Calculated properties

Within DFT (r2SCAN), SrZnGa2O5 in C2 is found to have a mean electron effective mass of 0.27 electron masses. Ta3AlB8 in P6/mmm, hexagonal was studied in DFT-LDA, where its formation energy equals -0.55 eV per atom.